Computed values

Q: What does DFT-HSE06 give for Hf substituting for Ti in ScTi2Al4 (I4/mmm) (1 in 8)?
A: The energy of substitution is 0.3 eV.

Q: What does DFT-r2SCAN give for P substituting for N in LaRh2Si2N (I4/mmm) (1 in 5)?
A: The energy of substitution is 2.1 eV.

Q: What does MACE-MPA-0 (machine-learned potential) give for indium substituting for germanium in MnGaGe (manganese gallium germanide) (P4/nmm) (1 in 8)?
A: The energy of substitution is 0.9 eV.

Q: What does DFT-PBEsol give for arsenic substituting for sulfur (site 1 of 4) in Li2CoGeS4 (Pc) (1 in 16)?
A: The energy of substitution is 1.9 eV.

Task: estimate the SevenNet-l3i5 (machine-learned potential) result for arsenic substituting for platinum in intermetallic Pt2In3 (P-3m1) (1 in 12).
Answer: energy of substitution 1.6 eV

Q: What does PET-OMAD-S (machine-learned potential) give for Zr substituting for Ti (14-fold site) in Ti10Sn7 (P-31m) (1 in 20)?
A: The energy of substitution is -0.2 eV.

Task: estimate the DFT-HSE06 result for germanium substituting for arsenic (3-fold site) in MoNiAs (molybdenum nickel arsenide) (P-62m) (1 in 9).
Answer: energy of substitution -0.1 eV

Task: estimate the r²SCAN+SOC result for Cu substituting for Pd (12-fold site) in Pd5InGe (P4/mmm) (1 in 20) (remark: doubtful: it includes the strain energy of another functional's geometry).
Answer: energy of substitution 0.4 eV

Task: estimate the PET-OMAD-S (machine-learned potential) result for bismuth substituting for arsenic in chalcopyrite ZnSiAs2 (1 in 16).
Answer: energy of substitution 1.2 eV

Q: What does OFR2 give for zinc substituting for palladium in intermetallic Ca2PtPd (P4/mmm) (1 in 8) (remark: doubtful: it includes the strain energy of another functional's geometry)?
A: The energy of substitution is 0.6 eV.

Task: estimate the DFT-HSE06 result for tin substituting for antimony in Au2Sb (gold antimonide) (P6_3/mmc) (1 in 8).
Answer: energy of substitution -0.3 eV

Task: estimate the DFT-r2SCAN result for Si substituting for Ga in In2GaAlAs4 (I-42m) (1 in 5) (remark: doubtful).
Answer: energy of substitution 1.5 eV

Q: What does DFT-PBEsol give for Sb substituting for Te (site 3 of 3) in HfSnS2Te2 (Cm) (1 in 12)?
A: The energy of substitution is 1.0 eV.

Q: What does vdW-DF2 give for selenium substituting for copper (site 2 of 2) in kesterite Cu2ZnGeS4 (I-4) (1 in 8) (remark: doubtful: it includes the strain energy of another functional's geometry)?
A: The energy of substitution is 2.7 eV.

Q: What does DFT-r2SCAN give for lithium substituting for silver in intermetallic Ba2AgZn3 (Fmmm) (1 in 4)?
A: The energy of substitution is 0.6 eV.

Q: What does DFT-HSE06 give for vanadium substituting for gallium in rhombohedral LaGaO3 (1 in 8) (remark: doubtful: it includes the strain energy of another functional's geometry)?
A: The energy of substitution is -2.3 eV.

Q: What does PET-OMat-S (machine-learned potential) give for zinc substituting for iron in ε-FeSi (1 in 16)?
A: The energy of substitution is 1.5 eV.

Q: What does DFT-PBEsol give for iridium substituting for platinum in PtPd3P (platinum palladium phosphide) (C2/m) (1 in 6)?
A: The energy of substitution is 0.7 eV.

Task: estimate the DFT-r2SCAN result for tin substituting for indium in InGaSb2 (indium gallium antimonide) (Pmc2_1) (1 in 8) (remark: doubtful).
Answer: energy of substitution 0.8 eV

Task: estimate the DFT-r2SCAN result for P substituting for Ge (site 1 of 2) in Si4CGe3 (P-4m2) (1 in 12).
Answer: energy of substitution -0.4 eV

Task: estimate the DFT-HSE06 result for tin substituting for aluminum in Y3CuAl3Si2 (yttrium copper aluminum silicide) (P31m) (1 in 9) (remark: doubtful: it includes the strain energy of another functional's geometry).
Answer: energy of substitution 0.3 eV

Task: estimate the DFT-r2SCAN result for scandium substituting for niobium (12-fold site) in Nb5As4 (niobium arsenide) (I4/m) (1 in 15).
Answer: energy of substitution 0.5 eV

Task: estimate the DFT-HSE06 result for tungsten substituting for niobium (next to 8 Nb) in intermetallic Nb3Rh (P4/mmm) (1 in 24).
Answer: energy of substitution 0.2 eV

Q: What does vdW-DF2 give for indium substituting for mercury in AgHg2AlSe4 (silver mercury aluminum selenide) (I-42m) (1 in 8) (remark: doubtful: it includes the strain energy of another functional's geometry)?
A: The energy of substitution is -1.0 eV.

Task: estimate the DFT-HSE06 result for cesium substituting for barium in BaFeNiP2 (barium iron nickel phosphide) (Imm2) (1 in 6) (remark: doubtful: it includes the strain energy of another functional's geometry).
Answer: energy of substitution 2.3 eV

Task: estimate the vdW-DF-C09 result for titanium substituting for gallium in InGaAsSb (P3m1) (1 in 9) (remark: doubtful: it includes the strain energy of another functional's geometry).
Answer: energy of substitution 0.8 eV

Q: What does MACE-MPA-0 (machine-learned potential) give for Ni substituting for Co in Mn2CoIn (F-43m) (1 in 8)?
A: The energy of substitution is -0.2 eV.

Task: estimate the PET-OMAD-S (machine-learned potential) result for hafnium substituting for scandium (next to 7 Cu, 6 Sc and 1 Zn) in intermetallic Sc6Cu5Zn (Cmmm) (1 in 18).
Answer: energy of substitution 0.4 eV

Q: What does MACE-MPA-0 (machine-learned potential) give for tellurium substituting for phosphorus in V5P3 (vanadium phosphide) (P6_3/mcm) (1 in 12)?
A: The energy of substitution is 3.0 eV.

Q: What does DFT-r2SCAN give for germanium substituting for aluminum (site 2 of 2) in intermetallic MnFeAl2 (I-4m2) (1 in 18)?
A: The energy of substitution is 0.5 eV.

Q: What does DFT-HSE06 give for tungsten substituting for hafnium (8-fold site) in intermetallic Hf5In3 (P6_3/mcm) (1 in 20) (remark: doubtful: it includes the strain energy of another functional's geometry)?
A: The energy of substitution is 0.9 eV.

Q: What does AM05 give for silicon substituting for niobium in monoclinic YNbO4 (1 in 4) (remark: doubtful: it includes the strain energy of another functional's geometry)?
A: The energy of substitution is 3.1 eV.